DFT results

Task: estimate the DFT-LDA result for trigonal TaW$_2$MoS$_8$ (P3m1) (remark: doubtful).
Answer: average DOS within approximately ±0.4 eV of the Fermi level 0.175 states/eV per atom

Q: What does revPBE give for MgTi2O4 (Fd-3m) (at 5 GPa)?
A: The average DOS within approximately ±0.4 eV of the Fermi level is 0.565 states/eV per atom.

Task: estimate the PBE+D3(BJ) result for monoclinic HfZr$_2$TaSe$_8$ (P2/m) (-1.2% uniaxial strain along [001]).
Answer: average DOS within approximately ±0.4 eV of the Fermi level 0.285 states/eV per atom, strain energy 0.627 meV per atom and stress along the uniaxial loading direction (positive for tension) -0.698 GPa

Q: What does r2SCAN+rVV10 give for trigonal InB$_5$N$_3$P$_3$ (P3m1)?
A: The average DOS within approximately ±0.4 eV of the Fermi level is 0.212 states/eV per atom.

Q: What does DFT (PBE) give for TiNb5W2C4 (Pm) (-0.8% uniaxial strain along [001])?
A: The average DOS within approximately ±0.4 eV of the Fermi level is 0.427 states/eV per atom.

Task: estimate the r2SCAN+SOC result for hexagonal Nb$_3$S$_4$ (P6$_3$/m).
Answer: average DOS within approximately ±0.4 eV of the Fermi level 0.432 states/eV per atom

Task: estimate the r2SCAN meta-GGA result for hexagonal TaW$_2$N$_3$ (P-6m2) (+1% uniaxial strain along [0001]).
Answer: average DOS within approximately ±0.4 eV of the Fermi level 0.375 states/eV per atom

Task: estimate the SCAN result for cubic Ag$_3$AsO$_4$ (silver arsenate) (P-43n).
Answer: average DOS within approximately ±0.4 eV of the Fermi level 0.270 states/eV per atom

Task: estimate the PBE+D3(BJ) result for monoclinic ordered Zr$_{0.5}$Ti$_{0.5}$SnTe$_4$ (P2/m) (+1.6% biaxial strain in the (100) plane, other dimensions held).
Answer: average DOS within approximately ±0.4 eV of the Fermi level 0.563 states/eV per atom, strain energy 2.968 meV per atom and half-trace of the in-plane stress tensor (compression negative) 1.144 GPa

Task: estimate the DFT (PBEsol) result for rhombohedral TiAl$_2$NbCo$_8$ (R3m).
Answer: average DOS within approximately ±0.4 eV of the Fermi level 1.266 states/eV per atom, spin polarization near the Fermi level -33.55 % and highest spin magnetic moment among all atomic sites 1.023 μ_B

Task: estimate the optB88-vdW result for orthorhombic PdS$_2$ (palladium disulfide) (Pbca).
Answer: average DOS within approximately ±0.4 eV of the Fermi level 0.208 states/eV per atom

Q: What does DFT (PBE) give for trigonal Pd$_2$Au$_7$Sn$_3$ (P3m1)?
A: The average DOS within approximately ±0.4 eV of the Fermi level is 0.311 states/eV per atom.

Q: What does PBE+D3(BJ) give for trigonal ordered Ta$_{0.5}$Nb$_{0.5}$S$_2$ (P-3m1)?
A: The average DOS within approximately ±0.4 eV of the Fermi level is 0.467 states/eV per atom.

Q: What does r2SCAN meta-GGA give for monoclinic Nb$_4$Co$_7$Cu (P2/m) (+1.5% uniaxial strain along [001])?
A: The average DOS within approximately ±0.4 eV of the Fermi level is 1.425 states/eV per atom.

Task: estimate the DFT (PBEsol) result for Mn3PtNi8 (C2/m).
Answer: average DOS within approximately ±0.4 eV of the Fermi level 0.987 states/eV per atom, spin polarization near the Fermi level 12.74 % and highest spin magnetic moment among all atomic sites 3.054 μ_B

Task: estimate the DFT-LDA result for Co5N8 (F-43m).
Answer: average DOS within approximately ±0.4 eV of the Fermi level 0.644 states/eV per atom, spin polarization near the Fermi level 0.34 % and highest spin magnetic moment among all atomic sites 0.057 μ_B

Q: What does GFN1-xTB (tight binding) give for orthorhombic WTi$_2$VS$_8$ (Cmm2) (remark: doubtful: it relaxed to a cell whose proportions differ from the given one's by over 8%)?
A: The average DOS within approximately ±0.4 eV of the Fermi level is 1.359 states/eV per atom.

Task: estimate the DFT-LDA result for orthorhombic AgZr$_2$ (Fmmm).
Answer: average DOS within approximately ±0.4 eV of the Fermi level 0.717 states/eV per atom

Task: estimate the r2SCAN meta-GGA result for tetragonal NiS (nickel(II) sulfide) (P4$_2$/m) (remark: doubtful).
Answer: average DOS within approximately ±0.4 eV of the Fermi level 0.295 states/eV per atom

Task: estimate the optB88-vdW result for hexagonal ordered Sn$_{1.5}$Ge$_{0.5}$C (P6$_3$mc) (-2.25% biaxial strain in the (0001) plane).
Answer: average DOS within approximately ±0.4 eV of the Fermi level 0.241 states/eV per atom

Task: estimate the DFT (PBE) result for monoclinic Ta$_4$WTiC$_6$ (C2/m) (+1.2% biaxial strain in the (100) plane).
Answer: average DOS within approximately ±0.4 eV of the Fermi level 0.342 states/eV per atom, strain energy 5.724 meV per atom and half-trace of the in-plane stress tensor (compression negative) 7.030 GPa

Task: estimate the DFT-LDA result for monoclinic TaWSe$_4$ (C2/m) (remark: doubtful).
Answer: average DOS within approximately ±0.4 eV of the Fermi level 0.456 states/eV per atom

Q: What does DFT (PBEsol) give for tetragonal La$_3$Mo$_2$N$_3$O$_4$ (I-4m2)?
A: The average DOS within approximately ±0.4 eV of the Fermi level is 0.270 states/eV per atom.

Task: estimate the DFT (PBEsol) result for Ti4V4CN7 (Amm2).
Answer: average DOS within approximately ±0.4 eV of the Fermi level 0.595 states/eV per atom and spin polarization near the Fermi level 12.71 %

Task: estimate the BLYP result for Cr2MoN3 (P-62m) (P-62m order with 50% unlike pairs).
Answer: average DOS within approximately ±0.4 eV of the Fermi level 0.683 states/eV per atom

Q: What does r2SCAN meta-GGA give for orthorhombic ordered TaW$_{0.5}$Mo$_{0.5}$Si$_4$ (Cmm2)?
A: The average DOS within approximately ±0.4 eV of the Fermi level is 0.230 states/eV per atom.

Q: What does PBEsol+D3(BJ) give for CuSe (Cmcm)?
A: The average DOS within approximately ±0.4 eV of the Fermi level is 0.361 states/eV per atom.

Task: estimate the rev-vdW-DF2 result for tetragonal ordered Zr$_{0.25}$Ti$_{0.75}$Se$_2$ (P-4m2) (+1% biaxial strain in the (100) plane).
Answer: average DOS within approximately ±0.4 eV of the Fermi level 0.423 states/eV per atom

Task: estimate the RPBE result for tetragonal Fe$_5$B$_2$Si (I4/mcm) (+1.5% uniaxial strain along [001]).
Answer: average DOS within approximately ±0.4 eV of the Fermi level 0.815 states/eV per atom, spin polarization near the Fermi level -41.01 % and highest spin magnetic moment among all atomic sites 2.114 μ_B

Task: estimate the vdW-DF-C09 result for orthorhombic SbVTe$_4$ (Pmn2$_1$) (-3% biaxial strain in the (001) plane, other dimensions held).
Answer: average DOS within approximately ±0.4 eV of the Fermi level 0.666 states/eV per atom

Q: What does DFT (PBEsol) give for rhombohedral Ti$_3$NbCo$_8$ (R3m) (+1.5% biaxial strain in the (11-20) plane) (remark: doubtful)?
A: The average DOS within approximately ±0.4 eV of the Fermi level is 1.469 states/eV per atom.

Task: estimate the WC result for tetragonal Cd$_6$S$_3$Se$_2$Te (P4/mmm) (at 8 GPa) (remark: doubtful).
Answer: average DOS within approximately ±0.4 eV of the Fermi level 0.150 states/eV per atom